Calculated properties

When Mg7CoGe6O21 (R-3) (middle pair) is calculated with DFT-PBEsol, the net spin magnetisation per cell is 2 μB and the maximum local spin moment is 0.729 μB.
We ran DFT-HSE06 on intermetallic Nb5Cr (Cmmm, No. 65) and found that its calculated bandgap energy is 0.0 eV.